Within r2SCAN+rVV10, ThSrBr6 in C2/m is found to have an electron effective mass along [101] of 25 m_0 and an electron effective mass along [010] of 40 m_0.
Within r2SCAN+rVV10, Cs4CmO4 in C2/m is found to have an electron effective mass m_e* at 18° from the (001) normal of 5.7 m_0, an electron effective mass along [010] of 17 m_0 and a conduction-band effective mass at 18° from the a axis of 34 m_0.
C2H8AsNO6 in P21/c was studied in r2SCAN+rVV10, where its conduction-band effective mass at 5° from the a axis equals 0.67 m_0, its electron effective mass along [010] equals 0.88 m_0 and its electron effective mass m_e* at 5° from the (001) normal equals 1.3 m_0.
Within r2SCAN+rVV10, ZrMgSe3 in P21/m is found to have an electron effective mass along [010] of 0.26 m_0, an electron effective mass along the a axis of 3.5 m_0 and an effective electron mass along c* of 6.1 m_0.
Within DFT-r2SCAN, Na2CuScF7 in Pnma is found to have an electron effective mass along the a axis of 22 m_0 and an electron effective mass along the c axis of 35 m_0.
Sr2Sb2O5 in Pnma was studied in DFT-r2SCAN, where its electron effective mass along the c axis equals 0.24 m_0, its electron effective mass along [010] equals 1.1 m_0 and its electron effective mass along the a axis equals 7.3 m_0.
NiNd2O4 in Cmce was studied in r2SCAN+U, where its electron effective mass along the c axis equals 0.62 m_0, its electron effective mass along the a axis equals 0.94 m_0 and its electron effective mass along [010] equals 1.9 m_0.
KMnP3O9 in R3 was studied in r2SCAN+U, where its conduction-band effective mass parallel to the ab plane equals 0.57 m_0 and its electron effective mass along the c axis equals 0.55 m_0.
C11H9CeN2O7 in P-1 was studied in r2SCAN+rVV10, where its electron effective mass m_e* at 10° from the (001) normal equals 5.2 m_0 and its conduction-band effective mass at 9° from the a axis equals 11 m_0.
PuNpK2Se4 in P2/m was studied in r2SCAN+rVV10, where its electron effective mass along [010] equals 3.5 m_0 and its conduction-band effective mass at 2° from the a axis equals 42 m_0.
Within r2SCAN+rVV10, ReSbO2F8 in P21/c is found to have a conduction-band effective mass at 4° from the a axis of 25 m_0.
C8H5F3N2O in P-1 was studied in r2SCAN+rVV10, where its effective electron mass at 12° to the [110] direction equals 3.3 m_0, its electron effective mass m_e* at 17° from the (001) normal equals 18 m_0 and its effective electron mass at 12° to the [1−10] direction equals 42 m_0.
Within r2SCAN+rVV10, CuIn3Se5 in P1 is found to have an effective electron mass at 7° to the [1−1−1] direction of 0.13 m_0 and an electron effective mass perpendicular to that direction of 0.11 m_0.
PaLa2Cs2S6 in C2/m was studied in r2SCAN+rVV10, where its effective electron mass at 14° to the [101] direction equals 1.4 m_0, its electron effective mass along [010] equals 2.8 m_0 and its effective electron mass at 5° to the [10−1] direction equals 3.2 m_0.
C12H10ClFN2O2 in P-1 was studied in r2SCAN+rVV10, where its m_e* at 18° from the (010) plane normal equals 3.7 m_0, its effective electron mass at 11° to the [10−1] direction equals 6.0 m_0 and its effective electron mass at 14° to the [111] direction equals 31 m_0.
Na4Sc3AlO8 in R-3m was studied in DFT-r2SCAN, where its conduction-band effective mass parallel to the ab plane equals 0.70 m_0 and its electron effective mass along the c axis equals 2.0 m_0.
Bi2ZnCaSr in Cmc21 was studied in r2SCAN+rVV10, where its electron effective mass along the a axis equals 0.12 m_0, its electron effective mass along the c axis equals 0.61 m_0 and its electron effective mass along [010] equals 0.93 m_0.
Within DFT-r2SCAN, Sr3SeF3 in R-3 is found to have a conduction-band effective mass parallel to the ab plane of 1.6 m_0 and an electron effective mass along the c axis of 2.1 m_0.
Within r2SCAN+U+rVV10, WKRb2Cl8 in P-1 is found to have an effective electron mass at 12° to the [110] direction of 2.9 m_0, an effective mass of conduction electrons along a direction inclined 24° to the reciprocal lattice vector a* of 3.9 m_0 and an effective electron mass along c* of 41 m_0.
Within r2SCAN+rVV10, SnAc2At2 in R-3m is found to have a conduction-band effective mass parallel to the ab plane of 0.28 m_0 and an electron effective mass along the c axis of 23 m_0.
Mg3K2RbH9 in R-3m was studied in DFT-r2SCAN, where its conduction-band effective mass parallel to the ab plane equals 0.40 m_0 and its electron effective mass along the c axis equals 0.52 m_0.
C13H9AuCl3N in P-1 was studied in r2SCAN+rVV10, where its electron effective mass along the a axis equals 0.46 m_0, its effective electron mass at 18° to the [1−1−1] direction equals 4.3 m_0 and its effective electron mass at 10° to the [01−1] direction equals 34 m_0.
Ag(NO3)2 in P21/c was studied in r2SCAN+rVV10, where its electron effective mass along the c axis equals 1.5 m_0 and its electron effective mass along [010] equals 3.6 m_0.
SrLiSeCl in R-3m was studied in r2SCAN+rVV10, where its conduction-band effective mass parallel to the ab plane equals 0.49 m_0 and its electron effective mass along the c axis equals 0.93 m_0.